Task: estimate the HSE06 + transition-state theory with a kT/h prefactor result for a Si dangling bond back-bonded to three C atoms near the interface of SiO2 on the polar faces of 4H-SiC (model 3) (0.6 Å into the 4H-SiC from interface 1, the Si face, (0001), of 4H-SiC against SiO2, total charge -1, reaction: Si-H + H in a bond of the channel → bare Si + H2) (remark: one path at one site in one model; the bonds that change differ from those named; this method missed its lab check).
Answer: log10(kf/s⁻¹) with zero-point energy correction at 125 °C -6.2, log10(kf/s⁻¹) with zero-point energy correction at 400 °C 1.8, log10 of the reverse-reaction rate per second with zero-point vibrational energy correction, 125 °C 0.6 and log10 of the reverse-reaction rate per second with zero-point vibrational energy correction, 400 °C 5.8

Task: estimate the HISS + transition-state theory with a kT/h prefactor result for a Si dangling bond (backed by three Si, a model of the Pb1 centre) near the interface of SiO2 on (001)-oriented Si (structure model 3) (1.0 Å into the Si from interface 1, total charge -1, reaction: Si-H → H in one of that atom's back bonds) (remark: one path at one site in one model; a carrier stays in the bands, so the reacting atoms have another charge; the same calculation in HSE06 missed its lab check).
Answer: log10(kf/s⁻¹) with zero-point energy correction at 125 °C -13.6 and log10(kf/s⁻¹) with zero-point energy correction at 400 °C -2.5